Computed values

We ran r²SCAN+rVV10 on a neutral Ga atom on Al's site in bare c(4×4)β-reconstructed AlAs(001) surface (1.28 nm² cell) (remark: this method missed its lab check) and found that its layer-9-to-layer-3 segregation energy, counting atomic layers (negative means favourable) is -0.10 eV, its layer-9-to-layer-5 segregation energy, counting atomic layers (negative means favourable) is -0.01 eV and its segregation energy from the ninth to the seventh atomic layer (negative if favourable) is 0.00 eV.
We ran HSE06-D3(BJ)//r²SCAN+rVV10 on a neutral Cd atom on Ga's site in bare c(4×4)β-reconstructed GaAs(001) surface (1.28 nm² cell) (remark: r2SCAN+rVV10 missed its lab check; may include the trapping of the dopant's carrier) and found that its layer-9-to-layer-3 segregation energy, counting atomic layers (negative means favourable) is -0.67 eV and its layer-9-to-layer-5 segregation energy, counting atomic layers (negative means favourable) is -0.13 eV.